Computed values

intermetallic Ba3Al5 (space group P6_3/mmc) was studied in DFT-r2SCAN, where its density equals 3.87 g/cm³, its energy above competing phases equals 4 meV/atom, its cohesive energy equals 3.30 eV/atom and its states at Fermi level equals 0.42 per eV per atom.
chalcopyrite BeN2Sn was studied in DFT-r2SCAN, where its density equals 5.87 g/cm³, its energy above competing phases equals 85 meV/atom and its cohesive energy equals 4.59 eV/atom.
Within DFT-r2SCAN, TaCo2B (tantalum cobalt boride) (space group Pnma) is found to have a density of 12.21 g/cm³, an energy above competing phases of 67 meV/atom, a cohesive energy of 6.29 eV/atom and a states at Fermi level of 0.29 per eV per atom.
Within DFT-r2SCAN, intermetallic HfMo2 (space group P6_3/mmc) is found to have a density of 11.43 g/cm³, an energy above competing phases of 8 meV/atom, a cohesive energy of 6.03 eV/atom and a states at Fermi level of 0.55 per eV per atom. Experimentally, HfMo2 (phase not stated) has a density of 11.5 g/cm³ (approximate).
Within r²SCAN+U, FeO5SbSr (space group Pbam) is found to have a density of 5.42 g/cm³ and an energy above competing phases of 68 meV/atom.
Within r²SCAN+U, CaGe2NiO6 (space group C2/c) is found to have a density of 4.79 g/cm³ and an energy above competing phases of 6 meV/atom.
B3NTi3 (space group Cmcm) was studied in DFT-HSE06, where its density equals 4.86 g/cm³ and its energy above competing phases equals 19 meV/atom.
Within DFT-r2SCAN, B1 CTh is found to have a density of 10.51 g/cm³, a cohesive energy of 7.19 eV/atom and a states at Fermi level of 0.395 per eV per atom. As measured, it has a density of 10.6 g/cm³ (cubic, 298 K) and a cohesive energy of 1435 kJ/mol (heats of formation).
alpha-PbO2-type GeO2 was studied in DFT-r2SCAN, where its density equals 6.35 g/cm³, its energy above competing phases equals 36 meV/atom and its cohesive energy equals 4.97 eV/atom. Experimentally, GeO2 (phase not stated) has a density of 4.28 g/cm³. Experimentally, GeO2 (tetragonal, P42/mnm) has a cohesive energy of 4.9919 eV per atom (0 K).
antiperovskite Cr3GaN was studied in DFT-PBEsol, where its density equals 7.40 g/cm³, its energy above competing phases equals 14 meV/atom and its states at Fermi level equals 1.02 per eV per atom.
Within DFT-r2SCAN, Ta4N5 (tantalum nitride) (space group I4/m) is found to have a density of 13.12 g/cm³, an energy above competing phases of 50 meV/atom, a cohesive energy of 7.43 eV/atom and a states at Fermi level of 0.16 per eV per atom.
Ca2ZnN2 (calcium zinc nitride) (space group I4/mmm) was studied in DFT-r2SCAN, where its density equals 3.61 g/cm³, its energy above competing phases equals -120 meV/atom and its cohesive energy equals 3.91 eV/atom.
Within r²SCAN+rVV10, intermetallic Fe3CoGa (space group Cm) is found to have a density of 8.32 g/cm³, an energy above competing phases of 59 meV/atom, a cohesive energy of 4.68 eV/atom and a states at Fermi level of 0.45 per eV per atom.
Within DFT-r2SCAN, intermetallic TiFe5 (space group P-3m1) is found to have a density of 7.44 g/cm³, an energy above competing phases of 28 meV/atom, a cohesive energy of 4.75 eV/atom and a states at Fermi level of 0.80 per eV per atom.
inverse spinel O4SnZn2 (space group Imma) was studied in DFT-r2SCAN, where its density equals 6.42 g/cm³, its energy above competing phases equals 19 meV/atom and its cohesive energy equals 4.23 eV/atom. Experiment gives O4SnZn2 (spinel, Fd-3m) a density of 6.393 g/cm³ (X-ray density).
CaO4Te (space group Pbcn) was studied in DFT-r2SCAN, where its density equals 4.63 g/cm³, its energy above competing phases equals -49 meV/atom and its cohesive energy equals 4.58 eV/atom.
Within DFT-r2SCAN, Fe3Co4Ge2 (iron cobalt germanide) (space group P-3m1) is found to have a density of 8.72 g/cm³, an energy above competing phases of 33 meV/atom, a cohesive energy of 4.68 eV/atom and a states at Fermi level of 0.53 per eV per atom.
Within DFT-r2SCAN, Ba8Mn8O21 (space group Pm) is found to have a density of 5.99 g/cm³, an energy above competing phases of 0 meV/atom and a cohesive energy of 5.35 eV/atom.
Ti2V3C4 (titanium vanadium carbide) (space group C2/m) was studied in DFT-r2SCAN, where its density equals 5.27 g/cm³, its energy above competing phases equals 34 meV/atom, its cohesive energy equals 6.74 eV/atom and its states at Fermi level equals 0.27 per eV per atom.
Ag5Hg4P8Cl5 (space group C2/m) was studied in DFT-r2SCAN, where its density equals 6.00 g/cm³, its energy above competing phases equals -20 meV/atom and its cohesive energy equals 2.64 eV/atom.
Within DFT-r2SCAN, NaCuSe2 (space group Cccm) is found to have a density of 4.95 g/cm³, an energy above competing phases of 63 meV/atom, a cohesive energy of 3.05 eV/atom and a states at Fermi level of 0.04 per eV per atom.
K2TeBr4 (space group I4/mmm) was studied in r²SCAN+rVV10, where its density equals 3.62 g/cm³, its energy above competing phases equals 45 meV/atom and its cohesive energy equals 2.73 eV/atom.
Fe2Ge3 (iron germanide) (space group R-3c) was studied in DFT-r2SCAN, where its density equals 7.04 g/cm³, its energy above competing phases equals 243 meV/atom, its cohesive energy equals 3.99 eV/atom and its states at Fermi level equals 0.70 per eV per atom.
Zn5Al2S8 (zinc aluminum sulfide) (space group I-4m2) was studied in DFT-r2SCAN, where its density equals 3.52 g/cm³, its energy above competing phases equals 28 meV/atom and its cohesive energy equals 3.60 eV/atom.
intermetallic Ba5IrAu2 (space group C2/c) was studied in DFT-r2SCAN, where its density equals 6.68 g/cm³, its energy above competing phases equals 40 meV/atom, its cohesive energy equals 3.49 eV/atom and its states at Fermi level equals 0.54 per eV per atom.
Within DFT-r2SCAN, β-CuPd is found to have a density of 10.67 g/cm³, an energy above competing phases of -15 meV/atom, a cohesive energy of 4.12 eV/atom and a states at Fermi level of 0.55 per eV per atom.
Sr3CaRhO6 (strontium calcium rhodium oxide) (space group R-3c) was studied in DFT-r2SCAN, where its density equals 5.35 g/cm³, its energy above competing phases equals -28 meV/atom and its cohesive energy equals 5.31 eV/atom.
Within DFT-r2SCAN, intermetallic Cr3Ir7 (space group Amm2) is found to have a density of 18.18 g/cm³, an energy above competing phases of 61 meV/atom, a cohesive energy of 6.22 eV/atom and a states at Fermi level of 0.60 per eV per atom.
Within r²SCAN+rVV10, Ge5Se4S (space group C2/m) is found to have a density of 5.52 g/cm³, an energy above competing phases of 92 meV/atom and a cohesive energy of 3.58 eV/atom.
RbBiSe2 (rubidium bismuth selenide) (space group R-3m) was studied in r²SCAN+rVV10, where its density equals 5.94 g/cm³, its energy above competing phases equals -43 meV/atom and its cohesive energy equals 3.11 eV/atom.
Within r²SCAN+rVV10, BiInO2 (bismuth indium oxide) (space group R-3m) (spin-restricted) is found to have a density of 9.52 g/cm³, a cohesive energy of 3.92 eV/atom and a states at Fermi level of 0.171 per eV per atom.
Within r²SCAN+U, BaMn2F6 (barium manganese fluoride) (space group P-31m) is found to have a density of 3.99 g/cm³ and an energy above competing phases of 26 meV/atom.